First-principles data

1. In2GaSbAs2 (P3m1), (11-20) surface, 4.3 Å film: PBEsol ionization energy 5.07 eV
2. rock-salt InN (Fm-3m), (001) surface, 16.3 Å film: LDA (remark: doubtful) density of states within about 0.2 eV of the Fermi level 0.070 states/eV per atom
3. Ti₃NbAl₂C₂ (No. 156), neutral titanium vacancy defect (site 2 of 3), 32 atoms per supercell, pure elements as reference: PBEsol formation energy 5.98 eV
4. ordered Hf₀.₅Zr₀.₅WO₅ (No. 1): PBE mean electron effective mass 1.28 m_e
5. Fe2P-type Pt2Ge (P-62m), (10-10) surface, 5.9 Å film: PW91 density of states within about 0.2 eV of the Fermi level 0.487 states/eV per atom
6. (11-20)-oriented ordered Ga₀.₅Al₀.₅As₀.₅Sb₀.₅ surface (No. 160), t_film = 12.6 Å: rSCAN electron affinity 4.18 eV
7. NaAg₃I₄ (No. 215): PBEsol volume 35.9 Å³/atom
8. Cs₆Y₂ScAs₃Se₃ (No. 189): PBE0 computed band gap 0.95 eV
9. MnNbAs2 (P-3m1), (10-10) surface, 9.3 Å film: PBE work function 4.74 eV
10. Cd₄Hg₂SSe₅ (No. 156), chlorine-on-selenium substitution (site 5 of 5), 1-in-15 replacement: PBE (remark: doubtful: it includes the strain energy of another functional's geometry) substitution energy -0.26 eV
11. SnGeSb2Te5 (Cm), neutral Te vacancy (site 4 of 5), 36-atom cell: r2SCAN (remark: doubtful: the moment doesn't fit the electron count, so bands are partly filled on this k-mesh) net spin moment of the cell 0.629 μB, largest spin moment on one atom 0.142 μB
12. (110)-oriented β-LiAl surface (No. 227), t_film = 11.2 Å: r2SCAN+D3(BJ) density of states within about 0.2 eV of the Fermi level 0.229 states/eV per atom
13. W2Se3S (Cm): HSE06@PBE computed band gap 1.34 eV
14. HfSnS₂Se₂ (No. 6), titanium-on-hafnium substitution, 1-in-4 replacement: PBE (remark: doubtful: it includes the strain energy of another functional's geometry) substitution energy 0.89 eV
15. SnGeSeTe (Pm): rev-vdW-DF2 lattice constant a 4.601 Å, lattice constant b 4.171 Å, lattice constant c 11.61 Å, density 5.933 g/cm³, mean distance to the nearest neighbour 2.734 Å, β of the conventional cell 90.57 °
16. CdSnMoO6 (P312), neutral H interstitial, 27-atom cell, from the pure elements: PW91 (remark: doubtful: it includes the strain energy of another functional's geometry) formation energy -0.99 eV
17. (010)-oriented ordered PtGe₀.₅Si₀.₅ surface (No. 26), t_film = 6.1 Å: PBE work function 4.72 eV
18. (010)-oriented cotunnite-type CaH₂ surface, t_film = 3.5 Å: PBE (remark: doubtful: it includes the strain energy of another functional's geometry) surface energy 0.59 J/m2
19. hexagonal Na3Bi (P63/mmc), (0001) surface, 19.2 Å film: LDA (remark: doubtful) work function 3.02 eV
20. Zn₃In₂S₆ (No. 156), copper-on-zinc substitution (site 3 of 3), 1-in-9 replacement: vdW-DF-cx computed gap between filled and empty levels 0.000 eV
21. (001)-oriented NbV₂Si₆ surface (No. 21), t_film = 12.9 Å: PET-OMAD-S (machine-learned potential) surface energy 2.19 J/m2
22. baddeleyite (ZrO₂), (010) face, t_film = 10.5 Å: r2SCAN (remark: doubtful: it includes the strain energy of another functional's geometry) surface energy 2.53 J/m2; vs experiment: ZrO2 (monoclinic, P21/c): mean surface energy 1.9 J/m² (surface enthalpy, derived from experimental data)
23. TaWTe₂S₂, 2D sheet: MS2 (remark: doubtful) work function 5.12 eV
24. (010)-oriented SiO₂ surface (No. 9), t_film = 4.4 Å: Tersoff (force field) surface energy 2.03 J/m2; vs experiment: SiO2 (phase not stated): mean surface energy 0.307 J/m² (silica)
25. C, germanium substitutional in a sheet, 1-in-32 replacement: RPBE electron affinity 3.95 eV
26. (11-20)-oriented ordered CdS₀.₅Se₀.₅ surface (No. 166), t_film = 7.9 Å: LDA (remark: doubtful: the gap is so narrow that the bands may be crossed or inverted) computed smallest direct gap 0.108 eV
27. Si5C2Ge3 (Cm), P substituting for C (site 1 of 2), 1 in 6: PBEsol (remark: doubtful) lattice constant c 15.15 Å
28. (010)-oriented HfTaNbC₃ surface (No. 44), t_film = 6.7 Å: PBEsol mean distance to the nearest neighbour 2.176 Å, distance between the film's outermost nuclei 4.596 Å, shortest distance between two atoms 2.079 Å
29. (11-20)-oriented In₅N₂P₃ surface (No. 160), t_film = 5.8 Å: PBEsol surface energy 0.67 J/m2
30. SnSi₂Ge₃ (No. 156), aluminum-on-tin substitution, 1-in-4 replacement: PBEsol substitution energy 0.12 eV
31. ScTlSe2 (R-3m), (11-20) surface, 7.8 Å film: PET-MAD-S 1.6 (machine-learned potential) surface energy 0.54 J/m2
32. Hf₃ZrNbC₃N₂ (No. 44): r2SCAN density of states within about 0.4 eV of the Fermi level 0.252 states/eV per atom, energy of mixing from Hf4NbC3N2 and Zr4NbC3N2 in the Imm2 structure 3.068 meV/atom